DFT results

Rh4GaAlSn2 (space group Pmmm), on the lattice of Co4GaAlSn2 by MACE-MPA-0 (machine-learned potential) (remark: without LO-TO splitting) -> highest Γ-point phonon frequency 363 cm^-1
Ag2HgSnSSe3 (space group Cm) by r2SCAN meta-GGA (remark: without LO-TO splitting) -> highest Γ-point phonon frequency 314 cm^-1
Cd5SSeTe3 (space group R3m) by Stillinger-Weber (force field) (remark: without LO-TO splitting) -> highest Γ-point phonon frequency 338 cm^-1
Cd2Si2P3Sb (space group C2) by PET-OMat-S (machine-learned potential) (remark: without LO-TO splitting) -> highest Γ-point phonon frequency 450 cm^-1
AlGa2Ir3 (space group P4/mmm), (001)-plane biaxial strain: +1.5% by HSE06 hybrid DFT (remark: without LO-TO splitting) -> highest Γ-point phonon frequency 378 cm^-1
Cu2InNi (space group I-4m2) by HSE06 hybrid DFT (remark: without LO-TO splitting) -> highest Γ-point phonon frequency 217 cm^-1
TiZr4 (space group R-3m) by DFT (PBEsol) (remark: without LO-TO splitting) -> highest Γ-point phonon frequency 156 cm^-1
LiCsGeF6 (space group P312), (0001)-plane biaxial strain: +1.5% by r2SCAN meta-GGA (remark: without LO-TO splitting) -> highest Γ-point phonon frequency 608 cm^-1